Computed values

Calculations on a nickel atom occupying a cadmium lattice site (Ni_Cd) in zinc-blende cadmium telluride with r²SCAN+rVV10 yield a QTAIM charge of the Ni atom with the defect in the 0 charge state of 0.46 e and a QTAIM charge of the Ni atom with the defect in the -1 charge state of 0.26 e.